Calculations on CdBeSe2 (space group Cm) with DFT-r2SCAN yield an elastic constant (C44) of 31.8 GPa, an elastic constant (C55) of 31.0 GPa, an elastic constant (C66) of 21.0 GPa, an elastic constant (C15) of 1.8 GPa, an elastic constant (C25) of 6.4 GPa and an elastic constant (C35) of -10.2 GPa.
With r2SCAN+U, we obtain for CaCoSi₂O₆ (space group C2/c, #15) (at 600 K) a cubic forces at classical thermal displacements percent of harmonic of 20, a four phonon percent of heat carrying phonons scattering of 14 and a tunnelling percent of conductivity of 22.
With r2SCAN + SOC, we obtain for Bi6GeSe10 (space group R-3m) (remark: The undoped crystal's own electrons and holes change the coefficient by 10 μV/K or more up to 10¹⁸ per cm³ at 300 K, up to 10¹⁹ at 600 K and up to 10²⁰ at 900 K, and the second set's often at heavier doping and lower temperature too. Those values, of which some even have their sign reversed, hang on the gap, and on giving electrons and holes the same relaxation time. r2SCAN usually makes a gap too narrow. HSE06 gives these bands a gap of 0.18 eV) a undoped conductivity over relaxation time (a, 300 K) of 0.14 ×10¹⁸ per Ω m s, a undoped conductivity over relaxation time (a, 600 K) of 0.99 ×10¹⁸ per Ω m s and a undoped conductivity over relaxation time (a, 900 K) of 2.8 ×10¹⁸ per Ω m s.
With DFT-r2SCAN, we obtain for NaBa₃BiO₆ (space group R3̄c, #167) an electronic permittivity of 3.96, an ionic permittivity of 11.2, a refractive index of 1.99, a birefringence of 0.039, a reflectance below the gap of 0.109 and an electronic polarisability of 22.6 Å³ per formula unit.
With r2SCAN + SOC, we obtain for electron transport in TeS (space group P1, #1) (remark: The undoped crystal's own electrons and holes change the coefficient by 10 μV/K or more up to 10¹⁸ per cm³ at 900 K, and the second set's often at heavier doping and lower temperature too. Those values hang on the gap, and on giving electrons and holes the same relaxation time. r2SCAN usually makes a gap too narrow. HSE06 gives these bands a gap of 1.33 eV) a highest power factor over relaxation time (with a coefficient of at least 100 microvolt per K, 300 K) of 3.2 ×10¹⁰ W/(m K² s) and a highest power factor over relaxation time (with a coefficient of at least 100 microvolt per K, 600 K) of 18 ×10¹⁰ W/(m K² s).
Calculations on Ti₂Ru₃Sb₂ (space group R3m, #160) with DFT-r2SCAN yield a mean longitudinal polar phonon of 36 meV.
With DFT-r2SCAN, we obtain for Mg3V2O8 (space group R-3m) an energy above hull of 19 meV/atom, a cohesive energy of 5.68 eV/atom and a density of 3.53 g/cm³. In the lab, Mg3V2O8 (orthorhombic, Cmce) shows a density of 3.473 g/cm³ (calculated from unit cell, X-ray).
With r2SCAN+rVV10, we obtain for MgCdTe₂ (space group Pm, #6) (at 300 K) a lattice thermal conductivity of 2.2 W/(m K), an isotopically pure lattice thermal conductivity of 2.2 W/(m K), a lattice thermal conductivity in 100 nm grains of 1.3 W/(m K), a lattice thermal diffusivity of 1.9 mm²/s, an isochoric heat capacity of 1.16 MJ/(m³ K) and a heat capacity weighted anharmonic linewidth percent of frequency of 2.0.
With DFT-r2SCAN, we obtain for perovskite LaZrO₂N (at 600 K) a median free path (heat carriers) of 7.7 nm, a median speed (heat carriers) of 3.0 km/s and a median lifetime (heat carriers) of 2.9 ps.
Calculations on rutile FeF₂ (space group P4₂/mnm, #136) (at 300 K) with r2SCAN+U yield a frequency below which heat is carried (50%) of 89 cm-1 and a frequency below which heat is carried (90%) of 200 cm-1.
Calculations on valence-band holes in AuInSe₂ (space group I4̄2m, #121) with HSE06 + SOC yield a Seebeck coefficient at 900 K (doping 1e+18 per cm³) of 730 μV/K, a Seebeck coefficient at 900 K (doping 1e+19 per cm³) of 532 μV/K, a Seebeck coefficient at 900 K (doping 1e+20 per cm³) of 335 μV/K and a Seebeck coefficient at 900 K (doping 1e+21 per cm³) of 145 μV/K.
Calculations on holes in TaRuSb (space group F-43m) with HSE06 + SOC yield a Seebeck coefficient at 300 K (doping 1e+18 per cm³) of 577 μV/K, a Seebeck coefficient at 300 K (doping 1e+19 per cm³) of 380 μV/K, a Seebeck coefficient at 300 K (doping 1e+20 per cm³) of 198 μV/K and a Seebeck coefficient at 300 K (doping 1e+21 per cm³) of 77 μV/K.